DFT results

monoclinic BiSbTe<sub>3</sub> (P2/m), Zn incorporated on the Bi sublattice, an ordered alloy | HSE06 | nearest-neighbor Zn-Te distance (charge state -1) 2.62 Å | Zn dopant offset from the lattice site at q = -1 1.03 Å
amorphous indium gallium oxide with an atomic In:Ga ratio of 3:1, In atom (bonded to 6 O; 3.06 Å from the defect) at interstitial H (charge -1; as H on metal; nearest metals In at 1.9 Å, In at 1.9 Å, In at 2.4 Å, In at 3.1 Å and In at 3.2 Å) | r²SCAN (remark: such values missed their lab check, which had only other elements; a learned potential made the glass; usually not the lowest form at this charge) | C_Q (e²qQ/h) of ¹¹⁵In 245 MHz | electric-field-gradient (EFG) asymmetry η 0.89
substitutionally Ga-doped w-CdS (P6₃mc), Ga_Cd at 2.78% site fraction of the Cd sublattice, 5.5×10²⁰ cm⁻³, periodic array of neutral dopants, at the undoped r2SCAN+rVV10 lattice, no spin-orbit coupling | TASK on r2SCAN geometries (remark: the same calculation in HSE06 missed its lab check) | calculated electron-induced band gap change in the pristine host (jellium model, equal carrier density) -0.052 eV | blue shift of the absorption edge of the undoped host at the same electron concentration in jellium 0.924 eV | electron optical mass in the jellium-doped pure host at equal carrier density 0.394 mₑ | unscreened plasma frequency of the undoped host with the same number of electrons in a jellium background 1.39 eV
In-Ga-Zn oxide (amorphous, 5:1:6 metal atomic ratio), O atom (bonded to 3 In and 1 Zn; 3.24 Å from the defect) at an O vacancy with one H 3.2 Å away (charge -1; as H on metal; the missing O was bonded to 1 In, 1 Ga and 1 Zn; the metals nearest to the vacant site are In at 1.7 Å, In at 2.0 Å, In at 2.3 Å, Zn at 2.3 Å and Zn at 3.7 Å) | LAK on r2SCAN geometries (remark: such values missed their lab check; a learned potential made the glass; the structure isn't a minimum in HSE06; metals trap two of the electrons, and in HSE06 such forms are almost never as stable as charge +1) | nuclear quadrupole coupling constant C_Q of ¹⁷O -2.18 MHz
bilayer of GaSe-type GaInS2 (S-Ga-In-S from the bottom) on GaSe in AbbA BaaB stacking, sites lettered from the bottom, anions in capitals, strained to a common lattice | LDA (remark: not checked against measurements) | interlayer separation measured between the facing planes of atoms 3.067 Å | potential step (top vacuum minus bottom vacuum) -399.5 mV | rigid-layer shear mode frequency 14.2 cm⁻¹ | interlayer breathing frequency ω<sub>LB</sub> in the rigid-layer model 27.7 cm⁻¹
tetragonal (P42/nmc) Hf0.75Zr0.25O2 with Ti on 3.12% of the cation sites, stress-free, one quasi-random Hf23Zr8TiO64 cell | LDA (remark: the same calculation in r2SCAN+rVV10 missed its lab check; functionals disagree widely) | average low-frequency dielectric constant at constant strain 50.6 | smallest principal static relative permittivity, strain-clamped 19.4 | intermediate principal clamped static permittivity ε^S 66.0 | ε<sub>max</sub>^S (static, largest principal value) 66.4
alpha-Al<sub>2</sub>O<sub>3</sub>, O-site vacancy paired with C incorporated on the O sublattice, net spin 1 μB at charge +1 and 0 μB at charge 0, in a metastable form at charge +1 | DD-r2SCAN | (+1/0) defect level above the top of the valence band 5.21 eV | (+1/0) defect level below the bottom of the conduction band 4.94 eV
pristine Cu(111), O atom (bonded to H and C, and to Cu of the surface) of intact adsorbed tBuOH, coverage 1.14 per nm² | r2SCAN ΔSCF on r2SCAN+rVV10 geometries (remark: not checked against measurements) | core-level O 1s binding-energy shift (relative to O bonded to H and C in gaseous tBuOH, after adding the adsorbate-free surface's work function) -0.73 eV | initial-state part of the O 1s shift (relative to O bonded to H and C in gaseous tBuOH, after adding the adsorbate-free surface's work function) 2.12 eV | final-state (screening) part of the O 1s shift (relative to O bonded to H and C in gaseous tBuOH, after adding the adsorbate-free surface's work function) -2.85 eV
single Mn adatom at a close-packed step of Rh(100) | RPBE (remark: the same calculation in r2SCAN+rVV10 missed its lab check on metal adatoms) | adsorption energy at the base of the step, with respect to an isolated atom (negative means binding) -3.884 eV
H-covered Si(110) with one adatom bound to each topmost Si, etch step (*Si)(*SiH)2SiH + Br(g) → (*Si)(*SiH)2Si• + HBr(g) (Br• taking H), 1.25 nm² cell | r2SCAN+rVV10 (remark: its k-points omit Γ, so the gap may be too wide) | E<sub>HOMO</sub> − E<sub>vac</sub> of the slab before reaction -5.31 eV | pre-reaction lowest unoccupied energy level of the slab with respect to vacuum -3.23 eV | E<sub>HOMO</sub> − E<sub>vac</sub> of the slab (after the step, any gaseous product desorbed) -5.07 eV | slab LUMO energy vs. vacuum after reaction, with any gas-phase product removed -3.86 eV
hexagonal MoP (P-6m2), cleavage fracture on (10-10) planes, WC-type structure, cut between atomic planes 1.87 Å apart, with P outermost on one side and Mo on the other | RPBE on rescaled r2SCAN geometries (remark: not checked against measurements; may be of another magnetic state) | Griffith work of fracture after relaxation in a 1×1 in-plane cell (both fracture surfaces together) 3.44 J/m^2 | unrelaxed cleavage energy (total for both faces) 4.39 J/m^2 | maximum traction under rigid separation (estimated at the r2SCAN peak-traction opening) 35.3 GPa
vertical heterostructure of one SnSe<sub>2</sub> monolayer on one polar α-In<sub>2</sub>Se<sub>3</sub>-type Al<sub>2</sub>Se<sub>3</sub> monolayer, 1×1 on 1×1 cells, the polar layer strained to fit, the polar layer's dipole towards SnSe2, which lies on its fourfold side | r2SCAN+rVV10 (remark: not checked against measurements; rough, as the gap is nearly or fully closed) | interlayer binding energy 15.26 meV/Å² | interlayer separation measured between the facing planes of atoms 3.240 Å | electric potential of the vacuum above relative to the vacuum below 1.740 V | sheet density of electrons donated to SnSe<sub>2</sub> by the polar layer 4.36 ×10¹² cm⁻²
WO3 (P21/c), Au on W's site, with the pure elements as reservoirs | r2SCAN with HSE06 band edges (remark: not checked against measurements) | E<sub>form</sub> (E<sub>F</sub> at midgap) 12.30 eV | favored charge state for the Fermi level at the gap center -1 e
ZB InP, N incorporated on the P sublattice paired with Be incorporated on the In sublattice, charge +2, Cs symmetry, local vibrational mode: the 2nd highest of 9 found about its light atoms | PBEsol at r2SCAN's lattice | harmonic wavenumber for a supercell of 64 lattice sites with single-k-point sampling 784 cm⁻¹
amorphous indium gallium oxide with an atomic In:Ga ratio of 1:2, O atom (bonded to 1 In and 2 Ga; 3.08 Å from the defect) at an O vacancy (charge 0; the missing O was bonded to 3 Ga; nearest metals Ga at 1.4 Å, Ga at 1.6 Å, Ga at 2.3 Å, In at 3.2 Å and In at 3.7 Å) | HSE06 on r2SCAN geometries (remark: such values missed their lab check; a learned potential made the glass; includes a lasting rearrangement of the glass) | nuclear quadrupole coupling constant C_Q of ¹⁷O 4.27 MHz
yttrium- and gadolinium-doped Pca2_1 HfO<sub>2</sub> with the two dopants on 6.25% and 6.25% of the cation sites respectively and 3.12% of the O sites vacant for charge compensation, stress-free, one quasi-random Hf28Y2Gd2O62 cell, lowest unconstrained path found for polarization reversal in 32 formula units | PBEsol (remark: not checked against measurements) | ferroelectric switching barrier 34.5 meV per formula unit
2H-WSe2 (P63/mmc), Mo on W's site next to interstitial H, 2H polytype, at the measured lattice, charge +1, Cs symmetry, local vibrational mode: the 2nd highest of 3 found about its light atoms | HSE06 | harmonic vibrational frequency 1369 cm⁻¹
interstitial H near the interfaces of HfO<sub>2</sub> over SiO<sub>2</sub> on Si(110), 1.8 Å into the amorphous SiO2 from interface 1, the upper (110) face of Si against SiO2, bonded to 1 O at charge +1, bonded to 1 Hf + 1 Si at charge -1, Fermi level at the VBM of Si, against H2 molecules | r²SCAN (remark: one site in one model; the H stays a proton, with its electrons on the stack's own atoms; not checked against measurements) | E<sub>form</sub>(q = 0) 1.43 eV
(101) face of α-cristobalite (SiO<sub>2</sub>) bearing 4.9 single silanols (≡Si–OH) per square nanometre, reaction O-Ta(NMe2)4* → O-TaH(NMe2)3* + MeN=CH2 (β-hydride elimination; following O-H* + Ta(NMe2)5 → O-Ta(NMe2)4* + HNMe2; the grafted Ta is bonded to one O of the surface), 1.63 nm² cell | r2SCAN+rVV10 | E<sub>HOMO</sub> − E<sub>vac</sub> of the slab before the reaction step -5.08 eV | lowest unoccupied energy level of the starting slab with respect to vacuum -1.26 eV | energy of the slab's highest occupied state with respect to vacuum after reaction and desorption of any gaseous byproduct -5.23 eV | E<sub>LUMO</sub> of the reacted slab vs. vacuum (any gas-phase product removed) -1.33 eV
amorphous InGaZnO<sub>4</sub> with no adsorbates, band of the Ga-C stretch of CH3 bonded to Ga (one mode per cell) at the reacting site before the step AlMe2* → AlMe* + Me* (earlier: AlMe3 monomer dissociates at its bond to Me), 1.2 nm² cell | r2SCAN+rVV10 (remark: such values missed their lab check in r2SCAN+rVV10; one small patch, and a learned potential made the glass) | harmonic frequency 588 cm⁻¹ | ν̃_harm with H replaced by ²H 538 cm⁻¹
orthorhombic TiSi<sub>2</sub> (Cmcm), Ag incorporated on the Ti sublattice | r²SCAN | QTAIM atomic charge q(Ag) -0.22 e | atomic magnetic moment of silver 0 μB | relaxation volume 9.5 Å3 | minimum Ag-Si distance 2.45 Å | minimum Ag-Ti distance 3.11 Å
hydroxylated wz-ZnO(0001) (5.6 μ-OH nm⁻²), Cl atom (in Cl4Ta; bonded to Ta, and to Zn of the surface) of reacted TaCl5 (split into Cl4Ta (on O and Zn) and Cl (on Zn)), coverage 0.92 per nm² | HSE06 ΔSCF on r2SCAN+rVV10 geometries (remark: not checked against measurements; the slab has an unscreened polarization field; other products may be lower) | Cl 2p3/2 core-level shift vs. the mean of the 5 Cl atoms bonded to Ta in gas-phase TaCl<sub>5</sub> -4.23 eV
GaInSeTe<sub>2</sub> in a single α-In<sub>2</sub>Se<sub>3</sub>-type layer with bottom-up stacking Te, Ga, Se, In, Te, the polar form is the one with its fourfold metal below, in a form that is polar, but stacked as AbBaC, on the polar form's lattice | r2SCAN+rVV10 (remark: not checked against measurements; the gap closes away from the polar form, so it's sensitive to the k-mesh) | relative energy (polar phase set to zero) 18.58 meV per 5-atom cell
ZB GaAs, As-site vacancy paired with C incorporated on the As sublattice, net spin 0 μB at charge 0 and 1 μB at charge -1, in a metastable form at charge 0 | HSE06 (remark: one charge is never the lowest (negative U); such values missed their lab check) | Franck–Condon relaxation energy in charge state 0 after a vertical transition from charge state -1 0.38 eV | Huang–Rhys factor S for relaxation in charge state 0 from the geometry of charge state -1 32 | ħω_eff, charge state q = 0, along the 0/-1 configuration coordinate 12 meV | Franck–Condon relaxation energy in charge state -1 after a vertical transition from charge state 0 0.46 eV | Huang–Rhys factor S for relaxation in charge state -1 from the geometry of charge state 0 36 | ħω_eff, charge state q = -1, along the 0/-1 configuration coordinate 12 meV
tetragonal HfSiO<sub>4</sub> (I4<sub>1</sub>/amd), Si-on-Hf antisite defect paired with N incorporated on the O sublattice, charge -2, spin 1/2, about C1 symmetry, nucleus: O with 1 Si at 1.60 Å and 1 Hf at 2.11 Å, 2.5 Å from the atom with the most spin | HSE06 | ¹⁷O principal hyperfine coupling constant (smallest in magnitude) -65.4 MHz | principal component of A(¹⁷O) with the second-largest magnitude -65.5 MHz | largest-magnitude principal value of the ¹⁷O hyperfine tensor -81.8 MHz | core contribution to the ¹⁷O Fermi contact term 3.21 MHz
wurtzite AlN, Ta incorporated on the Al sublattice, net spin 0 μB at charge +2 and 1 μB at charge +1 | r²SCAN (remark: from an extrapolated curve; such barriers missed their lab check, and real ones can be far lower) | classical electron capture barrier at charge +2 from the configuration coordinate diagram 0.65 eV
gas-phase protolysis Ir(acac)3 + HI → Ir(acac)2I + Hacac, Hacac: acetylacetone (enol), acac: acetylacetonate | transition-state theory with Eckart tunneling on r2SCAN-D4//ωB97X-D3(BJ) (remark: the same calculation in ωB97M-V missed its lab check on rates) | log10(k<sub>∞</sub>/cm³ molecule⁻¹ s⁻¹) at 100 °C -26.3 | log10(k<sub>∞</sub>/cm³ molecule⁻¹ s⁻¹) at 200 °C -23.5 | log10(k<sub>∞</sub>/cm³ molecule⁻¹ s⁻¹) at 300 °C -21.7 | log10(k<sub>∞</sub>/cm³ molecule⁻¹ s⁻¹) at 400 °C -20.4
Si<sub>0.5</sub>Ge<sub>0.5</sub>(100)-2×1 with 1 ML of Cl (one on every dimer atom), F atom (in FN; bonded to N) of reacted NF3 (split into FN (on Ge and Si), F (on Si) and F (on Ge)), coverage 0.82 per nm² | PBEsol ΔSCF on r2SCAN+rVV10 geometries (remark: not checked against measurements; one random arrangement of the alloy; other products may be lower; less sure, as electrons probably drifted into a level that the hole pulls down) | F 1s core-electron binding energy shift (ΔCEBE) relative to F bound to N in an isolated NF<sub>3</sub> molecule -3.89 eV
Ta2N (P-31m), Na migration by the vacancy mechanism, on Ta's site, paired with a vacancy of Ta | PBEsol on r2SCAN geometries (remark: the same calculation in r2SCAN missed its lab check) | activation energy of diffusion at a fixed vacancy concentration 3.81 eV
rutile TiO<sub>2</sub> (P4<sub>2</sub>/mnm), Pt incorporated on the Ti sublattice, net spin 1 μB at charge +1 and 0 μB at charge 0 | HSE06 (remark: depends on the cell's size) | (+1/0) defect level above the top of the valence band 0.65 eV | (+1/0) defect level below the bottom of the conduction band 2.76 eV
amorphous In2O3, O atom (bonded to 3 In at 2.10 to 2.11 Å), defect-free, quenched sample 5 | HSE06 on r2SCAN geometries (remark: such values missed their lab check; a learned potential made the glass) | nuclear quadrupole coupling constant C_Q of ¹⁷O 5.12 MHz
cubic OsAl (Pm-3m), unsupported 1.91-nm-thick nanosheet with (110) faces, made, 9 atomic layers, 300 K, current along [1-10] | r²SCAN (remark: not checked against measurements) | ballistic-limit G/W 23.7 G₀/nm | ballistic Landauer conductance per cross-sectional area G/A 0.963 ×10¹⁵ S/m² | ballistic conductance per unit area normalised by its bulk value 0.709 | relative conductivity σ/σ<sub>bulk</sub> (constant-τ approximation, same τ for both) 0.533